Simulation summary

Formula  Symmetry  Case  Method  Remark  Result
ordered In1.5Ga1.5N2As  No. 156  point defect V(In)^0 (site 2 of 3), periodic cell with 36 atoms  r2SCAN  -  mean outward NN displacement Δr around the defect 0.450 Å; maximum host-atom displacement Δr_max 2.208 Å
indium phosphate (InPO4)  No. 82  point defect V(P)^0, periodic cell with 30 atoms  r2SCAN  -  mean outward NN displacement Δr around the defect -0.225 Å; maximum host-atom displacement Δr_max 1.043 Å
InZr4N2  No. 63  point defect V(N)^0, periodic cell with 28 atoms  r2SCAN  -  mean outward NN displacement Δr around the defect 0.079 Å; maximum host-atom displacement Δr_max 0.145 Å
CsCuF3  I4/mcm  neutral Cu vacancy, 30-atom cell  r2SCAN  -  mean outward NN displacement Δr around the defect 0.572 Å; maximum host-atom displacement Δr_max 0.949 Å
Fischer's salt (CoK3N6O12)  -  point defect V(O)^0, periodic cell with 44 atoms  r2SCAN  -  mean outward NN displacement Δr around the defect -0.031 Å; maximum host-atom displacement Δr_max 0.113 Å
Zr3Mg  No. 59  point defect Mg(Zr)^0 (site 2 of 2), periodic cell with 32 atoms  r2SCAN  -  mean outward NN displacement Δr around the defect 0.010 Å; maximum host-atom displacement Δr_max 0.091 Å
Ta2Mo5  R-3m  neutral Mo vacancy (next to 10 Mo and 4 Ta), 28-atom cell  r2SCAN  doubtful: the result may have an error that comes from the set-up or the analysis  mean outward NN displacement Δr around the defect -0.024 Å
AlIn6PSb6  No. 1  point defect V(Sb)^0 (site 6 of 6), periodic cell with 28 atoms  r2SCAN  -  mean outward NN displacement Δr around the defect -0.464 Å; maximum host-atom displacement Δr_max 0.669 Å
KPO2H2  No. 15  point defect V(O)^0, periodic cell with 24 atoms  HSE06  -  mean outward NN displacement Δr around the defect -0.241 Å; maximum host-atom displacement Δr_max 0.301 Å
Rh6PtGa  C2/m  neutral Ga vacancy, 32-atom cell  r2SCAN  -  mean outward NN displacement Δr around the defect -0.038 Å; maximum host-atom displacement Δr_max 0.052 Å
Mo4NbTa2Ti  No. 166  point defect Ti(Ta)^0, periodic cell with 32 atoms  r2SCAN  -  mean outward NN displacement Δr around the defect 0.000 Å; maximum host-atom displacement Δr_max 0.015 Å
Al3Ni2Co6Rh  No. 69  point defect V(Al)^0 (next to 8 Co, 3 Ni and 1 Rh), periodic cell with 36 atoms  r2SCAN  -  mean outward NN displacement Δr around the defect -0.062 Å
Hf2Zr2CN3  R-3m  neutral Hf vacancy, 32-atom cell  r2SCAN  -  mean outward NN displacement Δr around the defect 0.122 Å; maximum host-atom displacement Δr_max 0.124 Å
Zn2Au2Ba3P4  No. 164  point defect V(Au)^0, periodic cell with 33 atoms  r2SCAN  -  mean outward NN displacement Δr around the defect 0.030 Å; maximum host-atom displacement Δr_max 0.155 Å
Mg5In2Ga  C2/m  neutral Ga vacancy, 32-atom cell  r2SCAN  -  mean outward NN displacement Δr around the defect 0.038 Å; maximum host-atom displacement Δr_max 0.177 Å
Sn3Si4Ge7  No. 44  point defect Ge(Si)^0 (site 1 of 4), periodic cell with 28 atoms  r2SCAN  -  mean outward NN displacement Δr around the defect 0.044 Å; maximum host-atom displacement Δr_max 0.045 Å
Ga2InP3  No. 156  point defect V(Ga)^0 (site 1 of 4), periodic cell with 36 atoms  r2SCAN  -  mean outward NN displacement Δr around the defect -0.039 Å; maximum host-atom displacement Δr_max 0.094 Å
Hf3Pd4  R-3  neutral Hf-on-Pd antisite (12-fold site), 28-atom cell  r2SCAN  -  mean outward NN displacement Δr around the defect 0.043 Å; maximum host-atom displacement Δr_max 0.294 Å
Ga2RuHf6  No. 189  point defect Hf(Ga)^0, periodic cell with 27 atoms  r2SCAN  -  mean outward NN displacement Δr around the defect 0.043 Å; maximum host-atom displacement Δr_max 0.098 Å
VPt12Au3  P4/mmm  neutral Au vacancy (site 2 of 2), 32-atom cell  r2SCAN  -  mean outward NN displacement Δr around the defect -0.066 Å; maximum host-atom displacement Δr_max 0.113 Å
Mg2STe  R3m  neutral Mg vacancy (next to 3 S and 1 Te), 64-atom cell  r2SCAN  -  mean outward NN displacement Δr around the defect 0.158 Å; maximum host-atom displacement Δr_max 0.326 Å
MgPd2Au5  Pbam  neutral Mg-on-Pd antisite, 32-atom cell  r2SCAN  -  mean outward NN displacement Δr around the defect 0.010 Å; maximum host-atom displacement Δr_max 0.134 Å
Mg3CdS2Se2  Cmm2  neutral Se vacancy, 32-atom cell  HSE06  -  mean outward NN displacement Δr around the defect -0.271 Å; maximum host-atom displacement Δr_max 0.844 Å
V12CuGe3  Pmmm  neutral V vacancy (site 1 of 5), 32-atom cell  r2SCAN  -  mean outward NN displacement Δr around the defect -0.002 Å; maximum host-atom displacement Δr_max 0.271 Å
VTiSi4  No. 12  point defect v(Ti)^0, periodic cell with 36 atoms  r2SCAN  -  mean outward NN displacement Δr around the defect -0.107 Å; maximum host-atom displacement Δr_max 0.213 Å
ordered WS0.5Se0.5Te  No. 156  point defect V(W)^0 (next to 3 S and 3 Te), periodic cell with 24 atoms  r²SCAN+rVV10  -  mean outward NN displacement Δr around the defect 0.003 Å; maximum host-atom displacement Δr_max 0.364 Å
Ba6PdAu2Ag  R3  neutral Pd-on-Au antisite (7-fold site), 30-atom cell  r2SCAN  -  mean outward NN displacement Δr around the defect -0.074 Å; maximum host-atom displacement Δr_max 0.090 Å
VTiW2O8  No. 25  point defect v(W)^0 (site 2 of 2), periodic cell with 24 atoms  r2SCAN  -  mean outward NN displacement Δr around the defect 0.267 Å; maximum host-atom displacement Δr_max 0.435 Å
Fr2AsCl5  No. 107  point defect V(Cl)^0 (site 1 of 2), periodic cell with 32 atoms  r2SCAN  -  mean outward NN displacement Δr around the defect -0.019 Å; maximum host-atom displacement Δr_max 0.064 Å
Cu2Ti3CrS8  R-3m  neutral Cu-on-Ti antisite, 28-atom cell  r2SCAN  not the ground state  mean outward NN displacement Δr around the defect -0.004 Å; maximum host-atom displacement Δr_max 0.078 Å
Ta2WV2C5  No. 160  point defect v(V)^0 (site 2 of 2), periodic cell with 40 atoms  r2SCAN  -  mean outward NN displacement Δr around the defect 0.050 Å; maximum host-atom displacement Δr_max 0.120 Å
ordered LaPt2Ga1.5Al0.5  No. 115  point defect Pt(Ga)^0 (4-fold site), periodic cell with 30 atoms  r2SCAN  -  mean outward NN displacement Δr around the defect 0.125 Å; maximum host-atom displacement Δr_max 0.205 Å